formula; symmetry; case; theory; average nearest-neighbor distance [angstrom]; film thickness t from the outermost nuclear positions [angstrom]; shortest interatomic distance d_min [angstrom]
Pb₂O₃; Cmcm, no. 63; (010)-oriented surface, 16.6 Å slab; DFT-PBEsol; 2.226; 15.77; 2.173
Ti2GeSi3; C2; (100) surface, 4.2 Å film; DFT-PBEsol; 2.466; 2.455; 2.410
Al₄N₃P; P3m1, no. 156; (11-20)-oriented surface, 8.2 Å slab; DFT-PBEsol; 1.908; 8.113; 1.775
SnCu₂MgSe₄; C2/m, no. 12; (100)-oriented surface, 12.6 Å slab; DFT-PBE; 2.517; 9.988; 2.334